First-principles data

- B8Co19P4Pd (C2/m): SOGGA electronic DOS in a window of about ±0.4 eV centered on the Fermi energy 1.022 states/eV per atom, spin polarization ratio near the Fermi energy -19.46 %, largest local spin magnetic moment μ_spin 0.593 μ_B
- CrKS2 (R3m), Pb on the Cr site, 1 in 7: HSE12s calculated widest gap in the density of states around EF 0.894 eV, calculated E_LUMO − E_HOMO 0.894 eV, total magnetization of the cell 17 μ_B, largest local spin magnetic moment μ_spin 3.077 μ_B
- F2O2Rb(0 1 0) slab (C2/m), 6.6 Å film: HSE calculated band-gap energy 0.0 eV
- TiS2 (I41/amd), Re substituting for Ti, 1 in 8: GGA-PBEsol calculated E_LUMO − E_HOMO 0.000 eV
- ordered In0.5Al0.5P0.5Sb0.5(0 1 0) slab (Cc), 17.0 Å film: HISS+SOC calculated band-gap energy 1.6 eV
- Ag3AsCs3P (R3m): GGA-PBEsol bulk modulus 23 GPa
- AuCa2Ir2Ru (C2/m): DFT-LDA electronic DOS in a window of about ±0.4 eV centered on the Fermi energy 0.883 states/eV per atom
- Bi2O7Ti2 (C2/m): SevenNet-0 (machine-learned potential) average volume per atom 16 Å³/atom
- Cl2O2Pb2Zn (C2/m): DFT-LDA calculated band-gap energy 2.3 eV
- AuPd3Zn4 (P4/mmm), Hg on the Au site, 1 in 4: r²SCAN electronic DOS in a window of about ±0.4 eV centered on the Fermi energy 0.279 states/eV per atom
- MoNi3Pt3 (P63/m): GGA-PBEsol electronic DOS in a window of about ±0.4 eV centered on the Fermi energy 0.998 states/eV per atom
- C4NSc8 (R-3m), O on the N site, 1 in 4: HSE (remark: doubtful: the average over energy may be far from the value at the Fermi level itself, and can even change the other way) electronic DOS in a window of about ±0.4 eV centered on the Fermi energy 0.389 states/eV per atom
- Ca2Co3O8 (C2/m), F on the O site (site 1 of 3), 1 in 16: BEEF-vdW electronic DOS in a window of about ±0.4 eV centered on the Fermi energy 0.442 states/eV per atom, spin polarization ratio near the Fermi energy -62.89 %, total magnetization of the cell 5 μ_B, largest local spin magnetic moment μ_spin 0.659 μ_B
- Br6Li2Th (P-31m): r2SCAN+D3(BJ) average volume per atom 29 Å³/atom
- Sn4Ge3Si5 (Pm), Pb substituting for Sn (next to 2 Si and 2 Sn), 1 in 8: mBEEF calculated E_LUMO − E_HOMO 0.000 eV
- Ge2Nb5Sn (Fmmm): r²SCAN cell length a 9.643 Å, b-axis lattice constant 9.643 Å, c-axis lattice parameter 12.16 Å